DFT-r2SCAN gives a (113)-oriented surface of ruthenium rhodium germanide (RuRhGe3) (P-4c2) (remark: perhaps lowered by a distortion) a surface energy of 0.83 J/m2.